DFT results

ThFe2GeC in Cmcm was studied in DFT-r2SCAN, where its formation enthalpy equals -0.37 eV per atom.